Calculated properties

Formula; Symmetry; System; Method; Specific surface energy [J m-2]
hexagonal Cu5Ca(10-10) surface; P6/mmm; -; DFT-r2SCAN; 1.3
rhombohedral In2C3N6(10-11) surface; R-3c; -; r2SCAN+rVV10; 0.8
cubic WBaO3(210) surface; Pm-3m; -; r2SCAN+rVV10; 1.5
Pd3S8; R-3; (10-10) surface; r2SCAN+rVV10; 0.7
η-Zn2Hf4N(110) surface; -; -; r2SCAN+rVV10; 2.4
monoclinic Sn3PdEr3(20-1) surface; C2/m; -; DFT-r2SCAN; 0.9
orthorhombic MoV(101) surface; Cmmm; -; DFT-r2SCAN; 3.1
monoclinic Zr2Hf5N2(401) surface; C2/m; -; DFT-r2SCAN; 1.6
monoclinic Pt2YLi3(20-1) surface; C2/m; -; DFT-r2SCAN; 0.9
hexagonal PtYAs(11-28) surface; P63/mmc; -; DFT-r2SCAN; 1.1
cubic Bi8Pd8HfY7(100) surface; F-43m; -; DFT-r2SCAN; 1.0
MgHfO3; R-3; (10-17) surface; r2SCAN+rVV10; 1.4